Calculated properties

Within r²SCAN+rVV10, one strontium atom on free-standing graphene with a six-atom hole (one ring) whose 6 rim atoms are replaced by oxygen (remark: not checked against measurements; the atom falls into the opening, which then holds it; leaving the opening costs more) is found to have a barrier to pass through the sheet from where it lands of 0.00 eV.
Within harmonic transition-state theory on rev-vdW-DF2, the reaction AlH2(acac)* → AlH2* + acac* on Mo(110) (acac: acetylacetonate) (remark: this method missed its lab check on barriers; DFT didn't follow the whole path) is found to have a log10 of the forward rate constant in s⁻¹ (200 °C) of 9.5, a log10 of the forward rate constant in s⁻¹ (300 °C) of 10.2, a log10 of the forward rate constant in s⁻¹ (400 °C) of 10.6, a log10 of the backward rate constant in s⁻¹ (300 °C, per site at unit coverages) of 10.4 and a log10 of the reaction probability per collision from the gas (300 °C) of 0.0.